First-principles data

At the r2SCAN meta-GGA level, InAlP2 (P-4m2) with Ge on 6.25% of the Al sites (6.8×10²⁰ cm⁻³) (ordered alloy, periodic array of neutral dopants, at the undoped r2SCAN lattice, no spin-orbit coupling) (remark: not checked against measurements) shows a Ge character of the CBM of 2.8 % and a minority-minus-majority spin splitting of the conduction band minimum (CBM) of 0.015 eV.